Calculated properties

formula  space group  functional  result
Ra2ZnP2  Ibam  r2SCAN+rVV10  per-atom electron population of the occupied Zn(3d) states 10; centroid of the occupied Zn 3d PDOS (E$_{VBM}$ = 0) -6.88 eV; per-atom electron population of the occupied P(3p) states 4.9; centroid of the occupied P 3p PDOS (E$_{VBM}$ = 0) -1.62 eV
monoclinic C$_{14}$H$_{12}$F$_2$MgO$_6$  No. 14  r2SCAN+rVV10  per-atom electron population of the occupied F(2p) states 5.3; centroid of the occupied F 2p PDOS (E$_{VBM}$ = 0) -5.46 eV
tetragonal intermetallic Hf$_2$ZrNi$_2$  No. 127  r²SCAN  per-atom electron population of the occupied Hf(5d) states 3.1; occupied Hf 5d band center relative to the Fermi level -2.22 eV; per-atom electron population of the occupied Zr(4d) states 3.1; occupied Zr 4d band center relative to the Fermi level -1.68 eV; per-atom electron population of the occupied Ni(3d) states 8.8; occupied Ni 3d band center relative to the Fermi level -2.36 eV
monoclinic intermetallic La$_8$Au$_2$In  No. 12  r²SCAN  per-atom electron population of the occupied La(5d) states 2.3; occupied La 5d band center relative to the Fermi level -1.18 eV; per-atom electron population of the occupied La(4f) states 0.1; occupied La 4f band center relative to the Fermi level -1.01 eV; per-atom electron population of the occupied Au(5d) states 9.4; occupied Au 5d band center relative to the Fermi level -4.93 eV
triclinic C$_9$H$_{15}$NO$_2$  No. 1  r2SCAN+rVV10  per-atom electron population of the occupied N(2p) states 3.8; centroid of the occupied N 2p PDOS (E$_{VBM}$ = 0) -4.94 eV
orthorhombic thallium plutonium tungsten oxide (TlPuWO$_6$)  No. 74  r2SCAN+U  per-atom electron population of the occupied Tl(6s) states 1.9; centroid of the occupied Tl 6s PDOS (E$_{VBM}$ = 0) -3.49 eV; per-atom electron population of the occupied Tl(6p) states 0.3; centroid of the occupied Tl 6p PDOS (E$_{VBM}$ = 0) -2.73 eV; per-atom electron population of the occupied Pu(6d) states 1.5; centroid of the occupied Pu 6d PDOS (E$_{VBM}$ = 0) -3.51 eV
rhombohedral BiNiO$_3$ (bismuth nickel oxide)  No. 146  r2SCAN+U  per-atom electron population of the occupied Bi(6s) states 1.5; centroid of the occupied Bi 6s PDOS (E$_{VBM}$ = 0) -9.05 eV; per-atom electron population of the occupied Bi(6p) states 1.2; centroid of the occupied Bi 6p PDOS (E$_{VBM}$ = 0) -4.68 eV; per-atom electron population of the occupied Ni(3d) states 8.2; centroid of the occupied Ni 3d PDOS (E$_{VBM}$ = 0) -3.19 eV
tetragonal francium lithium iodide (FrLi$_2$I$_3$)  No. 115  r2SCAN+rVV10  per-atom electron population of the occupied I(5p) states 5.7; centroid of the occupied I 5p PDOS (E$_{VBM}$ = 0) -0.96 eV
BiMn2OsO8  Cmmm  r2SCAN+U  per-atom electron population of the occupied Bi(6s) states 1.3; occupied Bi 6s band center relative to the Fermi level -9.56 eV; per-atom electron population of the occupied Bi(6p) states 1.1; occupied Bi 6p band center relative to the Fermi level -5.72 eV; per-atom electron population of the occupied Mn(3d) states 4.9; occupied Mn 3d band center relative to the Fermi level -4.25 eV
rhombohedral BaLi$_3$NaB$_6$O$_{12}$  No. 148  r²SCAN  per-atom electron population of the occupied Ba(5p) states 5.9; centroid of the occupied Ba 5p PDOS (E$_{VBM}$ = 0) -10.48 eV; per-atom electron population of the occupied B(2p) states 1.1; centroid of the occupied B 2p PDOS (E$_{VBM}$ = 0) -4.92 eV; per-atom electron population of the occupied O(2p) states 5.0; centroid of the occupied O 2p PDOS (E$_{VBM}$ = 0) -2.72 eV
tetragonal intermetallic Ru$_2$MoGa  No. 123  r²SCAN  per-atom electron population of the occupied Ru(4d) states 7.3; occupied Ru 4d band center relative to the Fermi level -2.94 eV; per-atom electron population of the occupied Mo(4d) states 5.0; occupied Mo 4d band center relative to the Fermi level -3.17 eV; per-atom electron population of the occupied Ga(4s) states 1.0; occupied Ga 4s band center relative to the Fermi level -7.87 eV
tetragonal intermetallic PdAu$_2$Bi  No. 123  r²SCAN  per-atom electron population of the occupied Bi(6p) states 3.1; occupied Bi 6p band center relative to the Fermi level -4.13 eV
tetragonal intermetallic Li$_4$MgPt$_2$In  No. 115  r²SCAN  per-atom electron population of the occupied Pt(5d) states 9.4; occupied Pt 5d band center relative to the Fermi level -3.05 eV; per-atom electron population of the occupied In(5s) states 1.3; occupied In 5s band center relative to the Fermi level -5.95 eV; per-atom electron population of the occupied In(5p) states 2.6; occupied In 5p band center relative to the Fermi level -2.83 eV
orthorhombic sodium thallium tin chloride (NaTl$_2$SnCl$_5$)  No. 36  r2SCAN+rVV10  per-atom electron population of the occupied Cl(3p) states 5.5; centroid of the occupied Cl 3p PDOS (E$_{VBM}$ = 0) -2.37 eV
rhombohedral intermetallic La$_6$CoIn$_2$Ga  No. 148  r²SCAN  per-atom electron population of the occupied In(5s) states 1.2; occupied In 5s band center relative to the Fermi level -5.52 eV; per-atom electron population of the occupied In(5p) states 2.1; occupied In 5p band center relative to the Fermi level -1.52 eV; per-atom electron population of the occupied Ga(4s) states 1.2; occupied Ga 4s band center relative to the Fermi level -5.85 eV
RbTlFeCl5  C2/c  r2SCAN+U+rVV10  per-atom electron population of the occupied Rb(4p) states 6.0; centroid of the occupied Rb 4p PDOS (E$_{VBM}$ = 0) -8.96 eV; per-atom electron population of the occupied Tl(6s) states 1.9; centroid of the occupied Tl 6s PDOS (E$_{VBM}$ = 0) -2.94 eV; per-atom electron population of the occupied Tl(6p) states 0.7; per-atom electron population of the occupied Fe(3d) states 5.8